DFT results

- Ca3MgPd3 in Cmcm, (010) surface, ending in 2 Ca over Pd and 2 Pd: r2SCAN work function 2.5 eV
- Rb2NaAl6F21 in C2, Ba on Rb's site, in the growth that favours it most: r2SCAN with HSE06 band edges (remark: further charges may be stable; By its imaginary polar vibration the perfect crystal would distort at 0 K, and these numbers are for the undistorted form) formation energy with Fermi level at valence band top (charge +1) -6.37 eV, formation energy with Fermi level at valence band top (charge 0) 1.93 eV
- cadmium telluride (CdTe), interstitial titanium (Tiᵢ) diffusion, q=+1, unpaired electrons: 3: r2SCAN (remark: The search reached its limit of time before it had tried every likely hop, so a lower path is likelier than usual) migration barrier (in all three dimensions) 0.80 eV
- WZn₃N₄ in Pmn2₁, Li_Zn, Wyckoff 2a, (x, y, z) = (0, 0.17, 0), μ_i fixed by the compound's decomposition products: r2SCAN with HSE06 band edges formation energy with Fermi level in mid gap 1.18 eV
- elpasolite FeKCs₂F₆(100), F termination above 2 Cs and, on the other side, KFeF₄ termination above F: r2SCAN+U mean surface energy 0.40 J/m², filled surface states above valence top 0.53 eV, empty surface states below conduction bottom 0.22 eV, mean tensile surface stress averaged over directions 0.5 N/m
- Pt₅MgP in P4/mmm, v_Pt⁰, Wyckoff position 4i (0, 0.5, 0.29), Pt-rich limit: r2SCAN defect formation energy 1.3 eV
- ZnTi0.5Ge0.5O3 in R-3, random alloy: r2SCAN mean nearest neighbour distances (Ti–O) 1.97 Å, mean nearest neighbour distances (Ge–O) 1.91 Å
- In₄Sr₄Ba₅(110) in I4/m, In termination above Sr: r2SCAN work function 2.4 eV
- niobium arsenide (NbAs) in I4₁md, dilute solid solution of scandium: r2SCAN (remark: it replaces Nb) heat of solution at saturation 1.31 eV, change of volume 4.8 Å³ per solute atom
- trirutile-type nickel tantalate(110), 2 O termination above O: r2SCAN+U moment within spheres of topmost atoms (Ni) 1.69 μB
- hafnium oxide (HfO₂) in Pca2₁, Ti_Hf-Zr_Hf pair: HSE06 transition level above valence band (-1/-2) 5.18 eV, transition level below conduction band (-1/-2) 0.90 eV
- kesterite ZnAg₂GeS₄ in I4̄, F_S, under the most favorable growth conditions for the defect: r2SCAN with HSE06 band edges formation energy with Fermi level in mid gap 1.05 eV